Simulation summary

compound & system & theory & remark & stable charge with the Fermi level at the VBM of amorphous InGaZnO4 [e] & stable charge with the Fermi level at the CBM of amorphous InGaZnO4 [e] \\
\hline
O vacancy with added NH near the interface of amorphous SiO2 on amorphous InGaZnO4 & 0.8 Å into the amorphous InGaZnO4 from interface 1 & r2SCAN & one site in one model; shallow levels aren't counted; includes a wider rearrangement of the stack & 2 & 0.00 \\